Computed values

Task: estimate the PBE result for layered LiCoO2 [R-3m].
Answer: magnetization M 0.00 μB/atom

Task: estimate the PBEsol result for Mn5Si3 [P63/mcm].
Answer: density 6.77 g/cm3 and DOS at EF 1.08 per eV per atom
Experimentally, Mn5Si3 (P63/mcm) has a density of 6.02 g/cm³ (X-ray).

Q: What does r2SCAN give for NaRhGeO4 [Pnma]?
A: The density is 6.18 g/cm3, the energy above the lowest-energy combination of other phases is 28 meV atom⁻¹ and the cohesive energy per atom is 4.66 eV per atom.

Q: What does r2SCAN+U give for MnO [P63/mmc]?
A: The maximum eigenvalue of the hole effective-mass tensor is 7.84 m0, the hole density-of-states effective mass is 6.72 m0, the separation ΔE between the top valence band and the next lower band at the hole band edge is 0.39 eV and the minimum splitting between the top two valence bands near the VBM is 0.08 eV.

Q: What does r2SCAN give for GdRuPb [P-62m]?
A: The maximum on-site magnetic moment is 7.13 Bohr magnetons, the volume magnetization μ0M is 1.23 T and the magnitude of the spin polarization at the Fermi level is 13 %.

Task: estimate the PBE result for Mo2FeB [Cmcm].
Answer: magnetization M 0.00 μB/atom

Q: What does PBEsol+DMFT at 600 K, paramagnetic give for Bi2Mn3O8F2 [C2/m] (double counting: following, kelvin: 600)?
A: The DMFT gap in the paramagnetic phase is 2.1 eV, the maximum persistent local magnetic moment along one axis in the paramagnetic state (DMFT) is 3.0 Bohr magnetons and the maximum instantaneous local moment along a single axis (DMFT) is 3.15 Bohr magnetons.

Q: What does r2SCAN give for CsNbO3 [Pbcm]?
A: The magnetization M is 0.00 μB/atom.

Q: What does r2SCAN+U give for Rb2NiPdF6 [P4/mmm]?
A: The density is 5.07 g/cm3.

Q: What does r2SCAN give for CuNi3O4 [C2/m]?
A: The volume per atom is 9.2 A^3/atom.

Q: What does r2SCAN+U+rVV10 give for MnMoTeO6 [P21212]?
A: The volume per atom is 13.3 A^3/atom.

Q: What does r2SCAN+U give for KNiO2 [I-42d]?
A: The density is 3.63 g/cm3.

Task: estimate the r2SCAN+rVV10 result for Cs2GdInSe4 [I-42m].
Answer: E_f -1.46 eV per atom

Q: What does r2SCAN give for Gd3(BO3)S3 [P-1] (remark: the magnetic order is undecided)?
A: The magnetization M is 0.00 μB/atom.

Task: estimate the r2SCAN result for Ta2MnFe [P4/mmm].
Answer: maximum on-site magnetic moment 1.51 Bohr magnetons, volume magnetization μ0M 0.18 T, magnitude of the spin polarization at the Fermi level 61 % and E(lowest non-FM order) − E(FM) 33 meV per magnetic atom

Task: estimate the HSE06 result for Ca2P2Se6 [R-3].
Answer: calculated min. direct gap 3.27 eV

Q: What does r2SCAN give for ThB2C [R-3m]?
A: The volume per atom is 12.4 A^3/atom.

Q: What does r2SCAN give for Co3BeP2 [P21] (no spin)?
A: The volume per atom is 9.9 A^3/atom.

Task: estimate the r2SCAN result for Zn2InAlO5 [P63mc].
Answer: volume per atom 11.3 A^3/atom

Task: estimate the r2SCAN result for CuAu-type LiBi.
Answer: E_f -0.41 eV per atom

Task: estimate the r2SCAN result for LuYF6 [P21/m].
Answer: volume per atom 11.7 A^3/atom

Task: estimate the r2SCAN result for SrNbN2 [P4/nmm].
Answer: density 5.47 g/cm3, energy above the lowest-energy combination of other phases 153 meV atom⁻¹, cohesive energy per atom 5.60 eV per atom and DOS at EF 0.66 per eV per atom

Q: What does HSE06 give for β-SrCN2?
A: The calculated Eg is 4.38 eV.

Task: estimate the HSE06 result for K3Ag3As2 [I-43m].
Answer: calculated Eg 0.72 eV